Computed values

formula; symmetry; case; functional; remark; result
ScInCu2O4; #164; neutral copper vacancy, 32 atoms per supercell; PBEsol; -; "mean outward relaxation of the nearest neighbours around the defect 0.090 Å; max. displacement of host atoms 0.155 Å"
AgCuS; Pnma; Zn substituting for Ag, 1 in 8; PBE; -; "a-axis lattice constant 8.647 Å; cell length b 3.988 Å; c-axis lattice parameter 6.637 Å; mean distance between the dopant and its 2 nearest neighbours 2.448 Å; relative change in mean atomic volume 2.568 %"
BC2N; Pmm2; neutral C-on-B antisite, 32-atom cell, from the pure elements; PBEsol; -; energy of formation 4.17 eV
Ge2SSe; #26; ultrathin sheet, number of layers: 1; rev-vdW-DF2; -; energy of cleavage 0.51 J/m2
dhcp Al; -; neutral single vacancy (site 2 of 2), 48-atom simulation cell, with respect to the elemental phases; PBEsol+D3(BJ); doubtful: it includes the strain energy of another functional's geometry; energy of formation 1.00 eV
HfTa2Nb3N6; Pm; Pb substituting for Nb (site 1 of 3), 1 in 6; LAK; -; DOS near EF (about ±0.4 eV) 0.273 states/eV per atom
TiFeS2; P-3m1; (10-10) surface, 8.7 Å film; PBE; -; specific surface energy 0.62 J/m2
hexagonal close-packed Zn; -; substitutional cadmium atom, doped with 4.17% cadmium; PBE; -; DOS near EF (about ±0.4 eV) 0.235 states/eV per atom
CoFe2Mn2; #12; -; MEAM (force field); without LO-TO splitting; highest Γ-point phonon frequency 275 1/cm
tetragonal γ-AlLiO2; -; (001) surface, 4.7 Å thin film; LDA; doubtful: it includes the strain energy of another functional's geometry; specific surface energy 1.82 J/m2
Ta3Hf2C5; #12; neutral tantalum vacancy (site 2 of 2), 30 atoms per supercell; PBEsol; -; DOS near EF (about ±0.4 eV) 0.220 states/eV per atom
TiWO4; #14; (001) surface, 4.9 Å thin film; PET-OMat-S (machine-learned potential); -; specific surface energy 1.38 J/m2